First-principles data

KNaZn<sub>2</sub>F<sub>6</sub> in Fm-3m, no. 225, under an applied pressure of 3 GPa | HSE03 | calculated band-gap energy 5.59 eV
PtNiGeSi in Pm, +2.4% biaxial strain in the (001) plane | DFT (PBE) | calculated band-gap energy 0.00 eV
AgCrSeTe in R3m, at 4 GPa | DFT-LDA | calculated band-gap energy 0.00 eV
ordered Sb<sub>2</sub>Se<sub>0.75</sub>S<sub>0.25</sub> in P3m1, no. 156 | PBE+D3(BJ) | calculated band-gap energy 0.00 eV
InBr<sub>3</sub>, ultrathin sheet | DFT (PBEsol) | calculated band-gap energy 3.03 eV
WTiSi<sub>2</sub> in Pmm2, no. 25, ε<sub>biax</sub> = +1% in the (001) plane | DFT (PBE) | calculated band-gap energy 0.00 eV
ordered Hf<sub>0.25</sub>Zr<sub>0.75</sub>O<sub>2</sub> in P-4m2, no. 115, -3% strain applied along the [001] axis | r2SCANh | calculated band-gap energy 5.26 eV
MgSiN2 in P3m1 | HSE06+D3(BJ) | calculated band-gap energy 2.87 eV; vs measured: MgSiN2 (Pna21): band gap 5.6 eV (X-ray emission and absorption)